[r²SCAN+rVV10] WZ ZnO(0001) between N-terminated WN(0001) plates with no voltage across them, film thickness 8 cation planes, NiAs-structured WN strained in-plane to match the film, atomically sharp interfaces, single-domain state (remark: not checked against measurements): mean cation–anion relative polar displacement along the plane normal in the bulk = 0.63 Å
[r²SCAN+rVV10] short-circuited stack of SrO-terminated SrRuO3(001) bottom electrode, tetragonal P4mm PbTiO3 (001) film and Ag(001) top electrode, 17 cation layers ending in TiO2, cubic perovskite SrRuO3 and fcc Ag coherently strained to the film, ideal abrupt interfaces, single-domain, P ↓ spontaneously reversed from P ↑ (remark: not checked against measurements): mean cation–anion relative polar displacement along the plane normal in the bulk = 0.41 Å